DFT results

* Ba2Si (Pnma), (010) surface, 13.2 Å film: WC ionization potential 1.1 eV
* CsMgTlTe2 (C2/m), (010) slab, 7.0 Å thin film: r2SCAN ionization potential 4.2 eV
* SrHN (Cmcm), (001) slab, 13.6 Å thin film: HISS ionization potential 3.5 eV
* Tl2ReCl2Br4 (C2/m), (001) slab, 11.8 Å thin film: PBEsol (remark: not the ground state) ionization potential 5.4 eV
* Eu2H3Br (P-3m1), (11-20) slab, 7.9 Å thin film: PBEsol ionization potential 2.1 eV
* Cd4ZnS4Te (Imm2), (100) surface, 8.3 Å film: HSE06 ionization potential 5.6 eV
* NdZnAsO (P4/nmm), (101) slab, 3.6 Å thin film: PBEsol ionization potential 3.9 eV
* Pb2HgS2I2 (C2/m), (010) slab, 11.1 Å thin film: r2SCAN ionization potential 6.0 eV
* ordered In0.25Al0.75P (Cm), (010) slab, 3.9 Å thin film: mBEEF ionization potential 6.3 eV
* Y4N2STe2 (C2/m), (010) slab, 7.9 Å thin film: vdW-DF-cx ionization potential 4.1 eV
* UCdO4 (Cmmm), (010) surface, 14.1 Å film: HSEsol ionization potential 7.9 eV
* LiCN4H2O, Si atom occupying a C lattice site (Si_{C}) in a sheet, sublattice concentration 1/4: HISS (remark: doubtful) ionization potential 6.1 eV